{"formula": "YLaSbO2", "sg": "I4mm, No. 107", "case": "neutral B interstitial (B(i)), 25-atom supercell, referenced to the pure elements", "xc": "HSE06", "remark": "doubtful: it includes the strain energy of another functional's geometry", "defect formation energy [eV]": 1.28}
{"formula": "Ni2Zn3Sn2", "sg": "P63/mmc", "case": "neutral Ni vacancy (8-fold site), 42-atom cell, from the pure elements", "xc": "SevenNet-l3i5 (machine-learned potential)", "defect formation energy [eV]": 0.82}
{"formula": "AlInSe2", "sg": "Cc, No. 9", "case": "neutral Ar interstitial (Ar(i)), 32-atom supercell, referenced to the pure elements", "xc": "PBEsol", "defect formation energy [eV]": 1.44}
{"formula": "Zn8SSe7", "sg": "Cm", "case": "neutral Se vacancy (site 5 of 5), 32-atom cell, from the pure elements", "xc": "r2SCAN", "defect formation energy [eV]": 3.88}
{"formula": "Al3Ga2CuY3", "sg": "P31m, No. 157", "case": "neutral Y-on-Al antisite (Y(Al)), 27-atom supercell, referenced to the pure elements", "xc": "PBEsol", "defect formation energy [eV]": 1.61}
{"formula": "GaAl7P8", "sg": "P3m1", "case": "neutral Li interstitial, 48-atom cell, from the pure elements", "xc": "r2SCAN", "defect formation energy [eV]": 0.76}
{"formula": "SnMn4O8", "sg": "C2/m, No. 12", "case": "neutral missing O atom (v(O)) (site 2 of 3), 26-atom supercell, referenced to the pure elements", "xc": "r2SCAN", "remark": "not the ground state; doubtful: the cell, or its vacuum, may be too small for this result", "defect formation energy [eV]": 3.69}
{"formula": "Cr5Mo4", "sg": "I4/mmm, No. 139", "case": "neutral missing Mo atom (v(Mo)), 27-atom supercell, Mo-rich conditions", "xc": "PET-MAD-S 1.6 (machine-learned potential)", "defect formation energy [eV]": 2.79}
{"formula": "GaInAsSb", "sg": "Pmm2, No. 25", "case": "neutral In-on-Ga antisite (In(Ga)) (site 3 of 3), 24-atom supercell, referenced to the pure elements", "xc": "PBEsol", "defect formation energy [eV]": 0.13}
{"formula": "In3Sc5N8", "sg": "Pmmm, No. 47", "case": "neutral missing Sc atom (v(Sc)) (site 2 of 2), 32-atom supercell, referenced to the pure elements", "xc": "HSE06", "remark": "doubtful: it includes the strain energy of another functional's geometry", "defect formation energy [eV]": 10.83}
{"formula": "Re2SeTe3", "sg": "P-1", "case": "neutral Se vacancy, 36-atom cell, from the pure elements", "xc": "rVV10", "defect formation energy [eV]": 3.21}
{"formula": "La2Pd4GaAl3", "sg": "C222", "case": "neutral H interstitial, 30-atom cell, from the pure elements", "xc": "r2SCAN+SOC", "remark": "doubtful: it includes the strain energy of another functional's geometry", "defect formation energy [eV]": -0.08}
{"formula": "Si3C", "sg": "P-3m1, No. 164", "case": "neutral missing C atom (v(C)), 32-atom supercell, Si-rich conditions", "xc": "LAK", "remark": "doubtful: it includes the strain energy of another functional's geometry", "defect formation energy [eV]": 1.20}
{"formula": "ZrHfCSb", "sg": "P-3m1, No. 164", "case": "neutral missing Hf atom (v(Hf)), 32-atom supercell, referenced to the pure elements", "xc": "SG4", "remark": "doubtful: it includes the strain energy of another functional's geometry", "defect formation energy [eV]": 4.25}
{"formula": "Al2Ga5P4Sb3", "sg": "Cm, No. 8", "case": "neutral missing P atom (v(P)) (site 4 of 4), 42-atom supercell, referenced to the pure elements", "xc": "LDA", "remark": "doubtful: it includes the strain energy of another functional's geometry", "defect formation energy [eV]": 2.97}
{"formula": "AlCuAg2Sc4", "sg": "R-3m, No. 166", "case": "neutral missing Sc atom (v(Sc)) (8-fold site), 32-atom supercell, referenced to the pure elements", "xc": "r2SCAN", "defect formation energy [eV]": 2.12}
{"formula": "Ge5Si3", "sg": "Amm2", "case": "neutral Si interstitial, 48-atom cell, Ge-rich", "xc": "LDA", "remark": "doubtful: it includes the strain energy of another functional's geometry", "defect formation energy [eV]": 3.21}
{"formula": "Ba4SbTe2Br", "sg": "I4/mmm, No. 139", "case": "neutral Te-on-Sb antisite (Te(Sb)), 40-atom supercell, referenced to the pure elements", "xc": "r2SCAN", "remark": "doubtful", "defect formation energy [eV]": -1.08}
{"formula": "Ga8AgMg2", "sg": "P4/mmm, No. 123", "case": "neutral Ga-on-Mg antisite (Ga(Mg)), 33-atom supercell, referenced to the pure elements", "xc": "MS-PBEl", "remark": "doubtful: it includes the strain energy of another functional's geometry", "defect formation energy [eV]": 0.64}
{"formula": "InBa2Te4", "sg": "P21/m, No. 11", "case": "neutral Te-on-In antisite (Te(In)), 28-atom supercell, referenced to the pure elements", "xc": "BEEF-vdW", "remark": "doubtful: it includes the strain energy of another functional's geometry", "defect formation energy [eV]": 1.89}
{"formula": "Ta2WGe3Si3", "sg": "C2", "case": "neutral Si-on-Ge antisite (14-fold site), 27-atom cell, from the pure elements", "xc": "rev-vdW-DF2", "remark": "doubtful: it includes the strain energy of another functional's geometry", "defect formation energy [eV]": -0.65}
{"formula": "NbTaHfC3", "sg": "P3m1, No. 156", "case": "neutral O interstitial (O(i)), 48-atom supercell, referenced to the pure elements", "xc": "MACE-MPA-0 (machine-learned potential)", "defect formation energy [eV]": 0.87}
{"formula": "HfZnN2", "sg": "I-42d, No. 122", "case": "neutral missing N atom (v(N)), 32-atom supercell, referenced to the pure elements", "xc": "HSE06", "remark": "doubtful: it includes the strain energy of another functional's geometry", "defect formation energy [eV]": 3.69}
{"formula": "Sn3MgO4", "case": "neutral missing Sn atom (v(Sn)) (site 1 of 2) in a sheet, 32-atom supercell, referenced to the pure elements", "xc": "SCAN+rVV10", "remark": "doubtful: it includes the strain energy of another functional's geometry", "defect formation energy [eV]": 2.99}
{"formula": "W3Ag", "sg": "Pm-3m", "case": "neutral Ag-on-W antisite, 32-atom cell, W-rich", "xc": "PET-MAD-S 1.6 (machine-learned potential)", "defect formation energy [eV]": -1.63}
{"formula": "Pd3In2S2", "sg": "R-3m", "case": "neutral S vacancy, 28-atom cell, from the pure elements", "xc": "PBEsol", "defect formation energy [eV]": 1.93}
{"formula": "NbSi", "sg": "P213, No. 198", "case": "neutral H interstitial (H(i)), 32-atom supercell, Si-rich conditions", "xc": "r2SCAN", "defect formation energy [eV]": -0.28}
{"formula": "Au5Ca4Si3", "sg": "Cm, No. 8", "case": "neutral missing Au atom (v(Au)) (site 3 of 5), 36-atom supercell, referenced to the pure elements", "xc": "r2SCAN", "defect formation energy [eV]": 1.55}
{"formula": "Pt5IrLa8", "sg": "I-4, No. 82", "case": "neutral Ir-on-Pt antisite (Ir(Pt)) (site 2 of 2), 28-atom supercell, referenced to the pure elements", "xc": "PBEsol", "defect formation energy [eV]": 0.71}
{"formula": "VTiHfSe6", "case": "neutral missing Se atom (Va(Se)) (next to 2 Hf and 1 Ti) in a sheet, 27-atom supercell, referenced to the pure elements", "xc": "r2SCAN", "defect formation energy [eV]": 1.55}
{"formula": "Sn4Cu3Au4Ni", "sg": "Pmmm, No. 47", "case": "neutral Sn-on-Cu antisite (Sn(Cu)) (site 3 of 3), 24-atom supercell, referenced to the pure elements", "xc": "SG4", "remark": "doubtful: it includes the strain energy of another functional's geometry", "defect formation energy [eV]": 0.70}
{"formula": "AlTaY", "sg": "P4/nmm, No. 129", "case": "neutral Ta-on-Al antisite (Ta(Al)), 24-atom supercell, referenced to the pure elements", "xc": "BLYP", "remark": "doubtful: it includes the strain energy of another functional's geometry", "defect formation energy [eV]": 1.80}